## CoPtNi [P3m1, No. 156]
PET-OMat-S (machine-learned potential) results
lowest optical phonon at the zone centre (negative if imaginary): 88.42 cm⁻¹